Calculated properties

At the HSE06 hybrid DFT level, AuIn5S8 (F-43m) shows a calculated smallest valence-to-conduction band separation at the same k-point of 0.71 eV, a calculated band gap with SOC of 0.55 eV and a calculated min. direct gap (incl. SOC) of 0.68 eV.
According to HSE06 hybrid DFT, NaS4SrV (P2_1/m) has a calculated smallest valence-to-conduction band separation at the same k-point of 2.20 eV and a calculated band gap with SOC of 2.12 eV.